Simulation summary

formula  theory  result
GaIn3As4 subjected to a strain of +1.1%  VASP (HSE06, coarse mesh)  log10 of the direct electron Auger coefficient Cn -27.44 cm⁶/s; log10 of the direct hole Auger coefficient Cp -27.41 cm⁶/s; height of the lowest X or L valley 0.663 eV
system of composition InAs  VASP (HSE06, coarse mesh)  log10 of the direct electron Auger coefficient Cn -27.11 cm⁶/s; height of the lowest X or L valley 1.16 eV
Ga3InSb4 subjected to a strain of −1.7%  VASP (mBJ)  log10 of the direct electron Auger coefficient Cn -28.23 cm⁶/s; log10 of the direct hole Auger coefficient Cp -26.93 cm⁶/s; height of the lowest X or L valley 0.241 eV
system of composition In2PSb  golden rule with model ε(q) on k·p from HSE with spin-orbit coupling, exact exchange interpolated by composition  log10 of the direct electron Auger coefficient Cn -26.57 cm⁶/s; log10 of the direct hole Auger coefficient Cp -26.04 cm⁶/s
GaSb subjected to a strain of +1.25%  golden rule with model ε(q) on k·p from HSE with spin-orbit coupling, exact exchange interpolated by composition  log10 of the direct electron Auger coefficient Cn -29.21 cm⁶/s; log10 of the direct hole Auger coefficient Cp -29.13 cm⁶/s
Ga4AsSb3 at +2% strain  VASP (HSE06, coarse mesh)  log10 of the direct electron Auger coefficient Cn -27.40 cm⁶/s; log10 of the direct hole Auger coefficient Cp -26.56 cm⁶/s; height of the lowest X or L valley -0.132 eV
Ga3InAs4 subjected to a strain of +0.8%  VASP (mBJ)  log10 of the direct electron Auger coefficient Cn -30.19 cm⁶/s; height of the lowest X or L valley 0.471 eV
GaInSb2 at −0.3% strain  VASP (HSE06, coarse mesh)  log10 of the direct electron Auger coefficient Cn -26.44 cm⁶/s; log10 of the direct hole Auger coefficient Cp -26.19 cm⁶/s; height of the lowest X or L valley 0.312 eV